Simulation summary

crystal	symmetry	case	functional	remark	surface energy [J/m²]	lab value
CuO	P42/mmc	(101) surface, 5.1 Å film	r2SCAN meta-GGA	doubtful: it includes the strain energy of another functional's geometry	0.72	-
TaSiC2	P63mc	(10-10) surface, 11.1 Å film	DFT (PBE)	-	1.51	-
Cs2MgCdBr6(10-10) slab	P-3m1, No. 164	film 13.1 angstroms in thickness	DFT-LDA	doubtful: it includes the strain energy of another functional's geometry	0.14	-
monoclinic InGaO3(1 0 0) slab	C2/m, No. 12	film 12.9 angstroms in thickness	revPBE+D3(BJ)	doubtful: it includes the strain energy of another functional's geometry	0.75	-
H4NF(10-10) slab	P63mc, No. 186	film 3.8 angstroms in thickness	DFT (PBEsol)	doubtful: it includes the strain energy of another functional's geometry	0.19	-
K2NaCl3(11-20) slab	P-3m1, No. 164	film 4.3 angstroms in thickness	PET-MAD-S 1.6+D3(BJ) (machine-learned potential)	-	0.35	-
fcc Zr(1 1 1) slab	-	film 10.3 angstroms in thickness	PET-MAD-S 1.6 (machine-learned potential)	-	1.72	Zr (α (hcp), P63/mmc): mean surface energy 1.9 J/m²
orthorhombic perovskite CaZrO3(1 0 0) slab	-	film 11.6 angstroms in thickness	DFT-LDA	doubtful: it includes the strain energy of another functional's geometry	1.54	-
Pt2Mo-type VNi2(1 0 0) slab	Immm, No. 71	film 3.7 angstroms in thickness	PET-OMat-S (machine-learned potential)	-	2.60	-
θ-Al2O3(0 0 1) slab	-	film 21.9 angstroms in thickness	PET-OMAD-S (machine-learned potential)	-	1.68	Al2O3 (phase not stated): mean surface energy 0.905 J/m² (face)
Li2MnO2	P-3m1	(0001) surface, 20.9 Å film	DFT (PBEsol)	-	0.47	-
RuNiCu(1 1 0) slab	I4mm, No. 107	film 9.1 angstroms in thickness	r2SCAN meta-GGA	doubtful: it includes the strain energy of another functional's geometry	2.42	-
zinc-blende ZnS	F-43m	(110) surface, 17.0 Å film	DFT-LDA	doubtful: it includes the strain energy of another functional's geometry	0.66	-
RuAl2	I4/mmm	(110) surface, 4.5 Å film	DFT (PBE)	-	1.73	-
InGaAl2P4	Cm	(010) surface, 9.8 Å film	DFT (PBEsol)	-	0.86	-
Nb2CO(11-20) slab	P-6m2, No. 187	film 9.0 angstroms in thickness	DFT-LDA	doubtful: it includes the strain energy of another functional's geometry	3.05	-
Pt(1 1 1) slab	-	film 20.6 angstroms in thickness	PBE+rVV10L	doubtful: it includes the strain energy of another functional's geometry	1.97	Pt (Fm-3m): mean surface energy 2.28 J/m² (at the melting point)
InGa2P2Sb(1 0 0) slab	I-4m2, No. 119	film 4.1 angstroms in thickness	DFT (PBEsol)	-	0.53	-
Sc2GaN3(10-10) slab	P-3m1, No. 164	film 8.1 angstroms in thickness	DFT (PBEsol)	-	2.85	-
Cu2ZrP2(0001) slab	P-3m1, No. 164	film 12.2 angstroms in thickness	revPBE	doubtful: it includes the strain energy of another functional's geometry	0.55	-
CaSO4(1 1 0) slab	F-43m, No. 216	film 9.0 angstroms in thickness	DFT (PBE)	doubtful: it includes the strain energy of another functional's geometry	0.38	-
B2 PdAl(1 1 0) slab	-	film 8.7 angstroms in thickness	MEAM (force field)	-	1.46	-
B2 NiAl(1 1 0) slab	Pm-3m, No. 221	film 8.1 angstroms in thickness	DFT (PBEsol)	-	1.80	-
ScZn2Te3H(11-20) slab	P-6m2, No. 187	film 5.8 angstroms in thickness	AM05	doubtful: it includes the strain energy of another functional's geometry	0.41	-